At the DFT (r2SCAN) level, an In atom (neighbours O at 2.09, 2.10, 2.20 and 2.25 Å; nearest metal In at 3.17 Å; 2.09 Å from the defect) with the most spin in its sphere at an O vacancy (charge +1; the missing O was bonded to 3 In; nearest metals In at 2.1 Å, In at 2.5 Å, In at 2.6 Å, In at 3.1 Å and In at 3.3 Å) in amorphous In-Zn oxide (In:Zn = 5:1) (remark: not checked against measurements; a learned potential made the glass; it may ionize in a larger cell; this method's Ga and In couplings were 30 to 70% too small in two measured radicals; the isotropic part lacks core polarization; this form is never the stable one in HSE06) shows an isotropic ¹¹⁵In HFCC of 3430 MHz, a weakest principal hyperfine coupling to the indium-115 nucleus of 3374 MHz, a ¹¹⁵In hyperfine interaction along the principal axis of second-strongest coupling of 3381 MHz and a largest-magnitude principal value of the ¹¹⁵In hyperfine tensor of 3535 MHz. At the ωB97X-D3(BJ) level, gaseous HfCl3(NCO) (name: trichloro(isocyanato)hafnium) shows a Hirshfeld partial charge on hafnium of 0.75 e, a Hirshfeld (stockholder) charge of each Cl atom of -0.17 e and a Hirshfeld charge on the isocyanato ligand of -0.23 e.